DFT results

Crystal & Symmetry & Functional & Remark & E$_f$ [eV per atom] \\
\hline
Pb2CdSnS4 & R-3m & DFT (r2SCAN) & - & -0.6 \\
Hf$_2$InB$_2$ & Cmmm, no. 65 & DFT (r2SCAN) & - & -0.7 \\
TiAuZn$_2$ & P4/mmm, no. 123 & RPA@r2SCAN & - & -0.2 \\
HfPt$_2$Ge$_3$ & Pm, no. 6 & hybrid DFT (HSE06) & - & -0.4 \\
Ti$_4$P$_5$ & I4/m, no. 87 & hybrid DFT (HSE06) & - & -1.0 \\
MnCr3Al2B4 & Cm & PET-OMat-S (machine-learned potential) & - & -0.5 \\
ScPdGa & P$\bar{6}$m2, no. 187 & BEEF-vdW & - & -0.8 \\
Zn3As2O8 & P-1 & r2SCAN+rVV10 & doubtful: it includes the strain energy of another functional's geometry & -1.6 \\